GaN(0001), with three F for every four top Ga atoms, after adsorbing 1.9 HF per nm², 1.05 nm² cell / r2SCAN+rVV10 (remark: a rebuilt layer, which a real surface needn't reach; from a provisional projection; the polar slab has an unscreened field) / average ICOHP of the F-Ga bonds for added F coordinated to 1 Ga: -5.97 eV / mean F-Ga bond order (ICOBI) for added F bonded to 1 Ga: 0.54